Computed values

* amorphous SiO2 with 4.1 OH per nm², etch step (*O)2SiF(OH) + HF(g) → (*O)2SiF2 + H2O(g) (HF replacing OH), at a site where one Si atom starts bonded to F at 1.59, O at 1.59, O at 1.61, O at 1.63 Å, 1.45 nm² cell: transition-state theory on rev-vdW-DF2//r2SCAN+rVV10 (remark: r2SCAN+rVV10 missed its lab check on barriers; one patch of a glass that a learned potential made; one site of one small amorphous model; the reference surface relaxed to a lower form; the surface is metastable, as it has a lower form) log10 of the rate of crossing the barrier in s⁻¹ (from the gas at 1 Torr, per free site, 25 °C) -4.1, log10 of the rate of crossing the barrier in s⁻¹ (from the gas at 1 Torr, per free site, 250 °C) -1.4, log10 of the rate of crossing the barrier in s⁻¹ (from the gas at 1 Torr, per free site, 600 °C) 0.1, log10 of the rate constant of crossing the barrier in s⁻¹ (from the adsorbed state, 25 °C) -1.4, log10 of the rate constant of crossing the barrier in s⁻¹ (from the adsorbed state, 250 °C) 4.3, log10 of the rate constant of crossing the barrier in s⁻¹ (from the adsorbed state, 600 °C) 7.3
* Si(100)-(2×1) slab fully H-capped at the dimers, one H per dimer atom, etch step H2O2(g) → H2O (near the surface, with no covalent bond to it) + O (on its neighbour Si and the site's own Si), with the surface's Si-Si (the named bond) parted (the first reaction of H2O2 near the Si-Si back bond of (*Si)2SiF2; once the site has reacted with 1 HF), in-plane supercell area: 1.18 nm2: transition-state theory on r2SCAN+rVV10 (remark: this method missed its lab check on barriers; another bond may react more easily) log10 of the rate of crossing the barrier in s⁻¹ (from the gas at 1 Torr, per free site, 25 °C) -0.4, log10 of the rate of crossing the barrier in s⁻¹ (from the gas at 1 Torr, per free site, 250 °C) 0.6, log10 of the rate of crossing the barrier in s⁻¹ (from the gas at 1 Torr, per free site, 600 °C) 1.4, log10 of the rate constant of crossing the barrier in s⁻¹ (from the adsorbed state, 25 °C) 4.9, log10 of the rate constant of crossing the barrier in s⁻¹ (from the adsorbed state, 250 °C) 7.9, log10 of the rate constant of crossing the barrier in s⁻¹ (from the adsorbed state, 600 °C) 9.6
* H-terminated 4H-SiC(000-1), reaction Al(CH3)3(g) + H* → Al(CH3)2* + CH4(g) (exchange with a surface group; the two bonds swap partners) at a surface C atom, computational cell spanning 0.98 nm^2: transition-state theory on r2SCAN+rVV10 (remark: not checked against measurements) log10 of the rate of crossing the barrier in s⁻¹ (from the gas at 1 Torr, per free site, 1100 °C) -3.7, log10 of the rate of crossing the barrier in s⁻¹ (from the gas at 1 Torr, per free site, 1350 °C) -3.1, log10 of the rate of crossing the barrier in s⁻¹ (from the gas at 1 Torr, per free site, 1600 °C) -2.6, log10 of the rate constant of crossing the barrier in s⁻¹ (from the adsorbed state, 1100 °C) 6.1, log10 of the rate constant of crossing the barrier in s⁻¹ (from the adsorbed state, 1350 °C) 6.8
* H-terminated Si(001)-(2×1) except at the reaction site, reaction PH3(g) → PH2* + H* (dissociative adsorption) at the two atoms of one dimer (bare Ge and bare Ge), 2.36 nm² simulation cell: transition-state theory on HSE06-D3(BJ)//r2SCAN+rVV10 (remark: r2SCAN+rVV10 missed its lab check on barriers) log10 of the rate of crossing the barrier in s⁻¹ (from the gas at 1 Torr, per free site, 400 °C) 4.0, log10 of the rate of crossing the barrier in s⁻¹ (from the gas at 1 Torr, per free site, 600 °C) 3.6, log10 of the rate of crossing the barrier in s⁻¹ (from the gas at 1 Torr, per free site, 800 °C) 3.5, log10 of the rate of crossing the barrier in s⁻¹ (from the gas at 1 Torr, per free site, 1000 °C) 3.4, log10 of the rate constant of crossing the barrier in s⁻¹ (from the adsorbed state, 400 °C) 6.6, log10 of the rate constant of crossing the barrier in s⁻¹ (from the adsorbed state, 600 °C) 7.9
* H-passivated Ge(110), reaction SiCl2(g) + H* → SiHCl2* (insertion in a surface bond) at a surface Ge atom, 1.36 nm² simulation cell: transition-state theory on RPBE//r2SCAN+rVV10 (remark: not checked against measurements) log10 of the rate of crossing the barrier in s⁻¹ (from the gas at 1 Torr, per free site, 300 °C) -5.2, log10 of the rate of crossing the barrier in s⁻¹ (from the gas at 1 Torr, per free site, 400 °C) -4.2, log10 of the rate of crossing the barrier in s⁻¹ (from the gas at 1 Torr, per free site, 500 °C) -3.4
* F/H-terminated GaN(10-10) (one F per surface Ga, one H per surface N), etch step *NH + HBr(g) → Br (on 1 Ga) + *NH-H (HBr splitting its H-Br bond), lateral cell size: 0.99 nm²: transition-state theory on r2SCAN+rVV10 (remark: not checked against measurements) log10 of the rate of crossing the barrier in s⁻¹ (from the gas at 1 Torr, per free site, 25 °C) -20.5, log10 of the rate of crossing the barrier in s⁻¹ (from the gas at 1 Torr, per free site, 250 °C) -10.7, log10 of the rate of crossing the barrier in s⁻¹ (from the gas at 1 Torr, per free site, 600 °C) -5.4, log10 of the rate constant of crossing the barrier in s⁻¹ (from the adsorbed state, 25 °C) -18.9, log10 of the rate constant of crossing the barrier in s⁻¹ (from the adsorbed state, 250 °C) -5.8, log10 of the rate constant of crossing the barrier in s⁻¹ (from the adsorbed state, 600 °C) 1.1
* clean Si0.75Ge0.25(001)-2×1, strained to the lattice of Si (−1.0%), reaction PH3(g) → PH2* + H* (dissociative adsorption) at the two atoms of one dimer (bare Si and bare Si), 2.36 nm² cell: transition-state theory on rev-vdW-DF2//r2SCAN+rVV10 (remark: r2SCAN+rVV10 missed its lab check on barriers; one random arrangement of the alloy) log10 of the rate of crossing the barrier in s⁻¹ (from the gas at 1 Torr, per free site, 400 °C) 4.6, log10 of the rate of crossing the barrier in s⁻¹ (from the gas at 1 Torr, per free site, 600 °C) 4.1, log10 of the rate of crossing the barrier in s⁻¹ (from the gas at 1 Torr, per free site, 800 °C) 3.9, log10 of the rate of crossing the barrier in s⁻¹ (from the gas at 1 Torr, per free site, 1000 °C) 3.7, log10 of the rate constant of crossing the barrier in s⁻¹ (from the adsorbed state, 400 °C) 6.7, log10 of the rate constant of crossing the barrier in s⁻¹ (from the adsorbed state, 600 °C) 8.1
* β-Si3N4(0001) with 6.0 NH2 and 6.0 NH per nm², reaction N-SiH(NMe2)2* + NH3 → N-SiH(NH2)(NMe2)* + HNMe2 (co-reactant's ligand exchange; following N-H* + SiH(NMe2)3 → N-SiH(NMe2)2* + HNMe2; the grafted Si is bonded to one NH of the surface), 1.50 nm² cell: transition-state theory on r2SCAN+rVV10 (remark: this method missed its lab check on barriers) log10 of the rate of crossing the barrier in s⁻¹ (from the gas at 1 Torr, per free site, 100 °C) -15.0, log10 of the rate of crossing the barrier in s⁻¹ (from the gas at 1 Torr, per free site, 200 °C) -11.5, log10 of the rate of crossing the barrier in s⁻¹ (from the gas at 1 Torr, per free site, 300 °C) -9.3, log10 of the rate of crossing the barrier in s⁻¹ (from the gas at 1 Torr, per free site, 400 °C) -7.7, log10 of the rate constant of crossing the barrier in s⁻¹ (from the adsorbed state, 100 °C) -9.5, log10 of the rate constant of crossing the barrier in s⁻¹ (from the adsorbed state, 200 °C) -5.2
* hydroxyl-covered α-Al$_2$O$_3$(0001) surface bearing 15.3 bridging OH groups nm⁻², reaction O-MoCl4* + H2O → O-MoCl3(OH)* + HCl (co-reactant's ligand exchange; following O-H* + MoCl5 → O-MoCl4* + HCl; the grafted Mo is bonded to one O of the surface), 1.37 nm² simulation cell: transition-state theory on RPBE//r2SCAN+rVV10 (remark: r2SCAN+rVV10 missed its lab check on barriers; the products lie above the transition state) log10 of the rate of crossing the barrier in s⁻¹ (from the gas at 1 Torr, per free site, 100 °C) -3.3, log10 of the rate of crossing the barrier in s⁻¹ (from the gas at 1 Torr, per free site, 200 °C) -2.2, log10 of the rate of crossing the barrier in s⁻¹ (from the gas at 1 Torr, per free site, 300 °C) -1.5, log10 of the rate of crossing the barrier in s⁻¹ (from the gas at 1 Torr, per free site, 400 °C) -1.0, log10 of the rate constant of crossing the barrier in s⁻¹ (from the adsorbed state, 100 °C) 4.1, log10 of the rate constant of crossing the barrier in s⁻¹ (from the adsorbed state, 200 °C) 5.8
* bare α-MoO3(010), ligand transfer O* + NbF5 → O-NbF4* + F*, which hands F to a top Mo atom (originally bonded to 6 O), 1.29 nm² cell: transition-state theory on RPBE//r2SCAN+rVV10 (remark: not checked against measurements; a higher saddle may lie on the way; a lower path may exist; the slab may be too thin) log10 of the rate of crossing the barrier in s⁻¹ (from the gas at 1 Torr, per free site, 150 °C) -21.3, log10 of the rate of crossing the barrier in s⁻¹ (from the gas at 1 Torr, per free site, 250 °C) -17.2, log10 of the rate of crossing the barrier in s⁻¹ (from the gas at 1 Torr, per free site, 350 °C) -14.4
* (10-10) face of AlN with all outermost Al singly NH$_2$-terminated and all outermost N singly H-terminated, reaction N-AlMe(OiPr)* + N → N-Al(OiPr)(CH2)* + NH (hydrogen abstraction by a radical; following N-H* + AlMe2(OiPr) → N-AlMe(OiPr)* + CH4; the grafted Al is bonded to one N and one NH2 of the surface), computational cell spanning 0.93 nm^2: transition-state theory on HSE06-D3(BJ)//r2SCAN+rVV10 (remark: not checked against measurements; the products lie above the transition state) log10 of the rate of crossing the barrier in s⁻¹ (from the gas at 1 Torr, per free site, 100 °C) -2.4, log10 of the rate of crossing the barrier in s⁻¹ (from the gas at 1 Torr, per free site, 200 °C) -0.9, log10 of the rate of crossing the barrier in s⁻¹ (from the gas at 1 Torr, per free site, 300 °C) 0.1, log10 of the rate of crossing the barrier in s⁻¹ (from the gas at 1 Torr, per free site, 400 °C) 0.8, log10 of the rate constant of crossing the barrier in s⁻¹ (from the adsorbed state, 100 °C) 4.0
* clean silicon (001) 2×1 surface with one arsenic atom in the nearest like top-layer site not bonded to the site, reaction SiH3CH3(g) → SiH2CH3* + H* (dissociative adsorption) at the two atoms of one dimer (bare Si and bare Si), 2.36 nm² simulation cell: transition-state theory on RPBE//r2SCAN+rVV10 (remark: r2SCAN+rVV10 missed its lab check on barriers) log10 of the rate of crossing the barrier in s⁻¹ (from the gas at 1 Torr, per free site, 400 °C) -1.1, log10 of the rate of crossing the barrier in s⁻¹ (from the gas at 1 Torr, per free site, 600 °C) -0.4, log10 of the rate of crossing the barrier in s⁻¹ (from the gas at 1 Torr, per free site, 800 °C) 0.1, log10 of the rate of crossing the barrier in s⁻¹ (from the gas at 1 Torr, per free site, 1000 °C) 0.5